Au2La3Zn3 [Cmcm]
functional: DFT-r2SCAN
states at the Fermi level per eV per atom of its element (La 5d): 1.22
states at the Fermi level per eV per atom of its element (La 4f): 0.15
states at the Fermi level per eV per atom of its element (Au 5d): 0.068
states at the Fermi level per eV per atom of its element (Zn 3d): 0.009